First-principles data

r2SCAN meta-GGA run on CuNa2KF6 (No. 14) finished: quadrupole coupling size (Na) = 2.02 MHz, highest NQR line (Na) = 1.05 MHz, field gradient Vzz (Cu) = -1.50 ×10²¹ V/m², field gradient's asymmetry (Cu) = 0.48, quadrupole coupling size (Cu) = 7.96 MHz, highest NQR line (Cu) = 4.13 MHz
r2SCAN meta-GGA run on SnPdPr (No. 62) finished: elastic constant (C44) = 43.8 GPa, elastic constant (C55) = 36.9 GPa, elastic constant (C66) = 36.7 GPa
r2SCAN meta-GGA run on Ca2C2I (No. 2) finished: electrons per atom (filled shells, C 2p) = 3.5, electrons per atom (filled shells, I 5p) = 5.7, band centre from the Fermi level (filled shells, I 5p) = -5.19 eV
r2SCAN meta-GGA run on In6CuCa (No. 123) finished: states at the Fermi level = 0.31 per eV per atom
r2SCAN meta-GGA run on Zn2Pd2La3Si4 (No. 71) finished: mean interband ε2 from 800 to 2500 nm = 28
r2SCAN + SOC run on tetradymite (Bi2Te2S) (No. 166) finished: valence spin splitting = 0.00 meV, valence spin splitting coefficient α = 0.00 eV Å, conduction spin splitting = 0.00 meV, conduction spin splitting coefficient α = 0.00 eV Å
r2SCAN+U run on BaMnSnF6 (P3) finished: mean spins with what they induce (Mn) = 5 μB
r2SCAN meta-GGA run on BaCaPtO3 (C2/m) finished: gap slope with pressure = 8.5 meV/GPa, calculated gap slope with log volume = -0.88 eV, calculated least direct gap slope with log volume = 0.81 eV, hydrostatic bulk modulus = 104 GPa
r2SCAN meta-GGA run on Zr4CO (No. 10) finished: nearest neighbours (Zr–C) = 2.27 Å, nearest neighbours (Zr–O) = 2.32 Å
r2SCAN meta-GGA run on La6CoRh2Pt (R3) finished: states at the Fermi level = 0.71 per eV per atom
r2SCAN meta-GGA run on Ag2ZnAl (Pmm2) (remark: metallic, and in good metals electrons carry most of the heat) finished: bulk over shear modulus = 3.97, longitudinal sound speed = 4.12 km/s, transverse sound speed = 1.79 km/s, mean sound speed = 2.02 km/s, Debye temperature = 239 K, minimum lattice thermal conductivity = 0.67 W/(m K)
r2SCAN+rVV10 run on C5H3BrO2 (No. 14) finished: mean electron effective mass = 3.20 electron masses